## EuLiP [P6₃/mmc, No. 194]
GGA-PBEsol results
formation energy: -1.06 eV/atom

## Mo2SSe3 [Pmn21]
r2SCAN+D3(BJ) results
formation energy: -0.82 eV/atom